First-principles data

Within LDA, Ir3NdB2 (space group P6/mmm) ([11-20] axis strained uniaxially by -2.4%) is found to have a density of states N(E) averaged over approximately EF ± 0.2 eV of 2.070 states/eV per atom, a spin polarisation near the Fermi level of 84.79 % and a highest spin moment of any atom of 3.193 Bohr magnetons.
Within revPBE, bcc Ta is found to have a density of states N(E) averaged over approximately EF ± 0.2 eV of 1.365 states/eV per atom and a mean carrier speed at the Fermi energy of 5.775 10⁵ m/s.
Si3C2Sn (space group P3m1) (at 2 GPa) was studied in LDA (remark: doubtful: the k-mesh, or the interpolation on it, may be too coarse), where its density of states N(E) averaged over approximately EF ± 0.2 eV equals 0.310 states/eV per atom.
MnSnN2 (space group P3m1) was studied in r2SCAN+rVV10, where its density of states N(E) averaged over approximately EF ± 0.2 eV equals 0.244 states/eV per atom, its mean carrier speed at the Fermi energy equals 4.583 10⁵ m/s, its spin polarisation near the Fermi level equals 44.78 % and its highest spin moment of any atom equals 2.982 Bohr magnetons.
NiPtSi2 (space group Pmc2_1) ((100) plane strained biaxially by +1.5%) was studied in PBE, where its density of states N(E) averaged over approximately EF ± 0.2 eV equals 0.267 states/eV per atom, its strain-induced change in total energy equals 4.237 meV atom⁻¹ and its average in-plane normal stress (+ tensile, − compressive) equals 3.369 GPa.
SnZrAs2I2 (space group P2/m) ((100) plane strained biaxially by +3%) was studied in LDA, where its density of states N(E) averaged over approximately EF ± 0.2 eV equals 0.593 states/eV per atom.
Bi4TeSe3 (space group R-3m) ((0001) plane strained biaxially by +2%) was studied in PBEsol, where its density of states N(E) averaged over approximately EF ± 0.2 eV equals 0.536 states/eV per atom, its strain-induced change in total energy equals 5.979 meV atom⁻¹ and its average in-plane normal stress (+ tensile, − compressive) equals 1.711 GPa.
Within WC, MoWO6 (space group P4/mmm) (remark: doubtful) is found to have a density of states N(E) averaged over approximately EF ± 0.2 eV of 0.087 states/eV per atom.
Within WC, a sheet of ZrVSb2Cl2 is found to have a density of states N(E) averaged over approximately EF ± 0.2 eV of 0.587 states/eV per atom.
A sheet of CoO2 (+0.8% uniaxial strain in its plane, at right angles to a shortest lattice vector) was studied in PBEsol, where its density of states N(E) averaged over approximately EF ± 0.2 eV equals 0.714 states/eV per atom, its spin polarisation near the Fermi level equals -78.39 %, its highest spin moment of any atom equals 0.762 Bohr magnetons, its strain-induced change in total energy equals 0.507 meV atom⁻¹ and its uniaxial stress (tension positive) equals 0.978 N/m.
NbFePb2O6 (space group P4/mmm) ([001] axis strained uniaxially by +1%) was studied in PBE (remark: not the ground state), where its density of states N(E) averaged over approximately EF ± 0.2 eV equals 0.261 states/eV per atom, its spin polarisation near the Fermi level equals -51.81 %, its highest spin moment of any atom equals 3.496 Bohr magnetons, its strain-induced change in total energy equals 0.431 meV atom⁻¹ and its tension-positive uniaxial stress equals 1.244 GPa. In the lab, unstrained PbFe0.5Nb0.5O3 (alloy, rhombohedral perovskite, R3) shows an ordered moment of 0.8 μB (polycrystal, for Fe, 77 K, neutron diffraction).
Co5Fe3 (space group Amm2) ((001) plane strained biaxially by -2.4%) was studied in PBEsol (remark: doubtful), where its density of states N(E) averaged over approximately EF ± 0.2 eV equals 1.308 states/eV per atom, its spin polarisation near the Fermi level equals -24.87 % and its strain-induced change in total energy equals 9.204 meV atom⁻¹.
PbK2ClF6 (space group Fm-3m) was studied in LAK, where its density of states N(E) averaged over approximately EF ± 0.2 eV equals 0.881 states/eV per atom.
Ni5PtFeMn (space group P4/mmm) ((100) plane strained biaxially by -1%) was studied in PBEsol, where its density of states N(E) averaged over approximately EF ± 0.2 eV equals 0.816 states/eV per atom, its spin polarisation near the Fermi level equals -26.72 %, its highest spin moment of any atom equals 3.152 Bohr magnetons, its strain-induced change in total energy equals 2.297 meV atom⁻¹ and its average in-plane normal stress (+ tensile, − compressive) equals -2.963 GPa.
Within LDA, TaVCSi (space group R3m) ([0001] axis strained uniaxially by -2%) is found to have a density of states N(E) averaged over approximately EF ± 0.2 eV of 0.821 states/eV per atom, a mean carrier speed at the Fermi energy of 3.720 10⁵ m/s, a strain-induced change in total energy of 2.533 meV atom⁻¹ and a tension-positive uniaxial stress of -3.321 GPa.
Within PBE, FeAl3Co4 (space group Im-3m) is found to have a density of states N(E) averaged over approximately EF ± 0.2 eV of 0.382 states/eV per atom, a spin polarisation near the Fermi level of 91.57 % and a highest spin moment of any atom of 2.647 Bohr magnetons.